Computed values

r2SCAN with HSE06 band edges run on NaBa4Sb3O12 (space group Im-3m), Sb on the Na site, in the growth that favours it most (remark: further charges may be stable) finished: defect formation energy at mid-gap = -1.56 eV
r2SCAN+rVV10 with HSE06 band edges run on Mg2CdSe3 (space group Cc), Cd monovacancy, in the growth that favours it most finished: defect formation energy at mid-gap = 1.90 eV
r2SCAN+rVV10 with HSE06 band edges run on Y2MgSe4 (space group Fd-3m), H in an interstitial position, in the growth that favours it most finished: defect formation energy at mid-gap = 1.47 eV
r2SCAN with HSE06 band edges run on Sr2Zr3O8 (space group C2/m), Sr-site Pr, in the growth that favours it most (remark: further charges may be stable) finished: defect formation energy at mid-gap = -1.94 eV
r2SCAN with HSE06 band edges run on Mg2(SeO3)F2 (space group Pnma), Mg-site Al, in the growth that favours it most finished: defect formation energy at mid-gap = 1.42 eV
r2SCAN+rVV10 with HSE06 band edges run on K4ZnAs2 (space group R-3m), interstitial As, in the growth that favours it most (remark: further charges may be stable) finished: defect formation energy at mid-gap = 0.95 eV
r2SCAN+rVV10 with HSE06 band edges run on BaGa2As2 (space group P2_1/c), H in an interstitial position, in the growth that favours it most finished: defect formation energy at mid-gap = 1.48 eV
r2SCAN with HSE06 band edges run on BaGa4O7 (space group Pmn21), Ni on Ga's site, site 4b at 0.25 0.19 0.48, in the growth that favours it most finished: defect formation energy at mid-gap = 1.23 eV